Calculated properties

Within B3LYP-D3(BJ) saddle energies with OrbMol vibrations in Eyring rates, HF + CF₃COOH (T = 210 °C, p = 10000 Pa) (remark: the pressure is the additive's, beside 1,000 Pa of HF) is found to have a helper's share of the nitride's rate of 0.99, a log10 of the nitride's etch rate in nm/min of -0.92 and a log10 of the selectivity for nitride of 5.66.